tetragonal MnO3Sb [P4mm] | LDA | largest spin moment on one atom 3.226 μB
double perovskite La2MnNiO6 [P21/c] | r2SCAN | largest spin moment on one atom 3.000 μB [expt.: La2MnNiO6 (double perovskite): ordered moment = 3 μB (ceramic, for Mn, neutron diffraction)]
tetragonal As2LaNi4 [P42/mnm] | PBE | largest spin moment on one atom 0.000 μB
cubic C4Ta3V [Pm-3m], with the lattice vectors of Hf3VC4 | rev-vdW-DF2 (remark: doubtful) | largest spin moment on one atom 0.328 μB
monoclinic B2MnO6Sr2 [P21/c] | PBE+U | largest spin moment on one atom 4.620 μB
rhombohedral NiO4SbTl [R-3] | PBE+U | largest spin moment on one atom 1.790 μB
trigonal F6HgLiV [P-31c] | r2SCAN | largest spin moment on one atom 1.830 μB
perovskite F3MnRb [Pm-3m] | BLYP+U | largest spin moment on one atom 4.627 μB
monoclinic double perovskite Ba2NbNdO6 [C2/m] | PBEsol | largest spin moment on one atom 2.789 μB
Bi2RuFeO6 [C2/m], at 4.5 GPa | HSE03 | largest spin moment on one atom 4.176 μB
rhombohedral Mn2SeTe [R-3m], +3.6% shear, axes [11-20] and [1-100] | PBEsol | largest spin moment on one atom 3.989 μB | energy relative to the unstrained cell 3.018 meV/atom | shear stress 1.333 GPa
monoclinic CoH2O2 [Cm], with the lattice vectors of H2CdO2 | PBEsol | largest spin moment on one atom 2.546 μB